{"formula": "rhombohedral Rb2Np3HfO12", "sg": "R-3m", "xc": "r²SCAN", "net spin moment [μB/atom]": 0.0}
{"formula": "tetragonal V2RhPtH", "sg": "P4/mmm", "xc": "r²SCAN", "V 3d contribution to N(E_F) in states per eV per V atom": 0.90, "Rh 4d contribution to N(E_F) in states per eV per Rh atom": 0.28, "Pt 5d contribution to N(E_F) in states per eV per Pt atom": 0.17, "H 1s contribution to N(E_F) in states per eV per H atom": 0.011}
{"formula": "TaRh3Al2", "sg": "P4/mmm", "xc": "r²SCAN", "volume-specific absorption cross-section σ_abs/V of a small sphere in H₂O (400–700 nm) [μm²/μm³]": 16, "volume-specific absorption cross-section σ_abs/V of a small sphere in H₂O (700–1350 nm) [μm²/μm³]": 5.7}
{"formula": "La6Ga2Bi", "sg": "Immm", "xc": "r²SCAN", "absolute local spin moment on La including SOC [μB]": 0.21, "net spin magnetic moment including spin–orbit interaction [μB per formula unit]": 3.00}
{"formula": "tetragonal CeNdO2Cl2", "sg": "P4mm", "xc": "r2SCAN+U", "CBM effective mass [mₑ]": 2.00}
{"formula": "rhombohedral CaHfSb2", "sg": "R-3m", "xc": "r2SCAN+rVV10", "perceptual lightness L*": 66, "a* value": 11, "colour coordinate b*": 3, "C* (CIELAB color)": 11}
{"formula": "Tl2RuBr2Cl4", "sg": "C2/m", "xc": "r2SCAN+rVV10", "maximum local spin magnetic moment μ_spin within a sphere [μB]": 1.29}
{"formula": "monoclinic FrSbCl6", "sg": "C2/c", "xc": "r2SCAN+rVV10 shifted to the HSE06 gap", "threshold energy for direct absorption of 1 per micrometer [eV]": 3.58, "theoretical absorption onset energy minus bandgap [eV]": 0.19, "threshold energy for direct absorption of 10 per micrometer [eV]": 3.81, "589 nm absorption coefficient due to k-conserving transitions [per μm]": 0.00, "η_max of an ideal 0.5 μm thick solar cell (direct transitions only) [%]": 1.0}
{"formula": "monoclinic BaLa4S5", "sg": "C2/m", "xc": "HSE", "theoretical E_g [eV]": 0.0}
{"formula": "tetragonal Mn4FeRh5", "sg": "P4/mmm", "xc": "r²SCAN", "Mn 3d contribution to N(E_F) in states per eV per Mn atom": 0.51, "Fe 3d contribution to N(E_F) in states per eV per Fe atom": 0.10, "Rh 4d contribution to N(E_F) in states per eV per Rh atom": 0.64}
{"formula": "cubic K4Mg3MnF12", "sg": "Im-3m", "xc": "r2SCAN+U shifted to the HSE06 gap", "threshold energy for direct absorption of 10 per micrometer [eV]": 9.52, "589 nm absorption coefficient due to k-conserving transitions [per μm]": 0.00, "η_max of an ideal 0.5 μm thick solar cell (direct transitions only) [%]": 0.0}
{"formula": "orthorhombic La4Rh3Pt", "sg": "Pmm2", "xc": "r²SCAN", "Fermi-level density of states g(E_F) in the presence of SOC [per eV per atom]": 0.42, "E_coh (SOC) [eV atom⁻¹]": 5.43}